When a F interstitial defect in face-centered cubic gold (in the lowest-lying minimum on its diffusion path) is calculated with RPBE (remark: the same calculation in PBEsol missed its lab check), the isotropic elastic dipole (positive for lattice expansion) is 16.0 eV.
We ran r²SCAN on Li on Al's site in B2 NiAl [Pm-3m] (remark: not checked against measurements) and found that its isotropic elastic dipole (positive for lattice expansion) is -1.8 eV.
When a complex of an Al substitutional and an Al substitutional in diamond cubic elemental silicon (ground-state configuration in each charge state) is calculated with HSE (remark: the pair may not be bound), the principal value of the isotropic elastic dipole tensor, P, for q = -2 and E_F = E_VBM (positive = expansive) is 6.6 eV.
When a Mo substitutional in face-centered cubic aluminium is calculated with r²SCAN (remark: the same calculation in PBEsol missed its lab check), the isotropic elastic dipole (positive for lattice expansion) is -1.6 eV.
When substitutional Ge on the Si site in 3C-carborundum [F-43m] (ground-state configuration in each charge state) is calculated with HSE (remark: not checked against measurements), the isotropic elastic dipole in charge state 0 (positive for lattice expansion) is 4.3 eV.
We ran HSE on substitutional Ge on the Al site in cubic aluminium arsenide (ground-state configuration in each charge state) (remark: not checked against measurements) and found that its isotropic elastic dipole in charge state 0 (positive for lattice expansion) is 2.4 eV.
When a complex of substitutional Al on the Ga site and a vacant Ga site in cubic gallium monophosphide (in the lowest-lying minimum on its diffusion path) is calculated with GGA-PBEsol (remark: a rival form or path lies close; not checked against measurements), the principal value of the isotropic elastic dipole tensor, P, for q = -3 and E_F = E_VBM (positive = expansive) is -8.4 eV.
We ran r²SCAN on W on Rh's site in Rh [Fm-3m] (remark: the same calculation in PBEsol missed its lab check) and found that its isotropic elastic dipole (positive for lattice expansion) is 3.3 eV.
When substitutional Ge on the Zn site in zinc-blende ZnS [F-43m] (ground-state configuration in each charge state) is calculated with HSE (remark: not checked against measurements), the principal value of the isotropic elastic dipole tensor, P, for q = +2 and E_F = E_VBM (positive = expansive) is 4.8 eV.
We ran GGA-PBEsol on interstitial Ar in zinc-blende SiGe [F-43m] (an ordered alloy, in the lowest form on its migration path) (remark: not checked against measurements) and found that its isotropic elastic dipole in charge state 0 (positive for lattice expansion) is 12.9 eV.
When interstitial B in MgO [Fm-3m] (in the lowest form on its migration path) is calculated with HSE (remark: not checked against measurements), the principal value of the isotropic elastic dipole tensor, P, for q = +3 and E_F = E_VBM (positive = expansive) is 17.4 eV.
When substitutional Nb on the Sc site in L12 scandium trialuminide is calculated with RPBE (remark: not checked against measurements), the isotropic elastic dipole (positive for lattice expansion) is -3.7 eV.
We ran RPBE on Cd on Ti's site in rock-salt TiC [Fm-3m] (remark: not checked against measurements) and found that its isotropic elastic dipole (positive for lattice expansion) is 11.3 eV.
We ran HSE on an Ag interstitial defect in diamond-cubic germanium [Fd-3m] (in the lowest-lying minimum on its diffusion path) (remark: the same calculation in r2SCAN missed its lab check) and found that its principal value of the isotropic elastic dipole tensor, P, for q = +1 and E_F = E_VBM (positive = expansive) is 8.4 eV.
We ran r²SCAN on a S substitutional in cubic diamond (carbon) (ground-state configuration in each charge state) and found that its principal value of the isotropic elastic dipole tensor, P, for q = +2 and E_F = E_VBM (positive = expansive) is 22.0 eV.
We ran HSE on a F interstitial defect in boron nitride [F-43m] (in the lowest-lying minimum on its diffusion path) (remark: depends on the cell's size; not checked against measurements) and found that its principal value of the isotropic elastic dipole tensor, P, for q = -1 and E_F = E_VBM (positive = expansive) is 29.3 eV.
When a Cu substitutional in fcc nickel is calculated with RPBE (remark: this method missed its lab check), the isotropic elastic dipole (positive for lattice expansion) is 1.1 eV.
We ran r²SCAN on substitutional Sn on the Si site in fluorite-type cobalt disilicide [Fm-3m] (remark: not checked against measurements) and found that its isotropic elastic dipole (positive for lattice expansion) is 12.6 eV.
When a Ru substitutional in alpha-wolfram is calculated with GGA-PBEsol (remark: this method missed its lab check), the isotropic elastic dipole (positive for lattice expansion) is -3.9 eV.
When Mg on Mo's site in Mo [Im-3m] is calculated with GGA-PBEsol (remark: this method missed its lab check), the isotropic elastic dipole (positive for lattice expansion) is 1.2 eV.
When a Ru substitutional in fcc iridium is calculated with r²SCAN (remark: the same calculation in PBEsol missed its lab check), the isotropic elastic dipole (positive for lattice expansion) is -1.7 eV.
When Be on Cu's site in Cu [Fm-3m] is calculated with GGA-PBEsol (remark: this method missed its lab check), the isotropic elastic dipole (positive for lattice expansion) is -2.9 eV.
When substitutional Zn on the Ni site in CaF2-type nickel disilicide is calculated with RPBE (remark: not checked against measurements), the isotropic elastic dipole (positive for lattice expansion) is 10.4 eV.
When substitutional Ge on the Zr site in rock-salt zirconium(III) nitride is calculated with RPBE (remark: not checked against measurements), the isotropic elastic dipole (positive for lattice expansion) is 2.9 eV.
We ran RPBE on substitutional vanadium on the Ti site in rock-salt titanium(III) nitride [Fm-3m] (remark: not checked against measurements) and found that its isotropic elastic dipole (positive for lattice expansion) is -2.3 eV.
We ran r²SCAN on substitutional Ni on the Al site in B2 ruthenium monoaluminide (remark: not checked against measurements) and found that its isotropic elastic dipole (positive for lattice expansion) is -3.3 eV.
We ran RPBE on a Pd substitutional in 3C-metallic silver (remark: the same calculation in PBEsol missed its lab check) and found that its isotropic elastic dipole (positive for lattice expansion) is -1.8 eV.
When a Sb substitutional in fcc platinum is calculated with RPBE (remark: the same calculation in PBEsol missed its lab check), the isotropic elastic dipole (positive for lattice expansion) is 7.2 eV.
We ran RPBE on a Ru substitutional in face-centered cubic cobalt metal (remark: this method missed its lab check) and found that its isotropic elastic dipole (positive for lattice expansion) is 4.4 eV.